DFT results

3C-SiC, B_Si–B_Si, 3C polytype, charge -1, spin 1/2, about Cs symmetry, nucleus: C with 1 B at 1.67 Å and 2 Si at 1.87 Å, with the most spin; DD-PBE0 on HSE06 geometries; carbon-13 contact hyperfine coupling 63.5 MHz; ¹³C anisotropic hyperfine parameter b (A∥ = a + 2b) 51.7 MHz; net spin within the atom's Voronoi cell 0.573 electrons
C (Fd-3m), Al on C's site next to O on C's site, charge -2, spin 1/2, about C1 symmetry, nucleus: C with 4 C at 1.48 to 1.56 Å, 1.48 Å from the atom with the most spin; r²SCAN on HSE06 geometries (remark: in a test radical the isotropic part was over 25% off the all-electron value); carbon-13 contact hyperfine coupling -24.7 MHz; ¹³C anisotropic hyperfine parameter b (A∥ = a + 2b) 1.59 MHz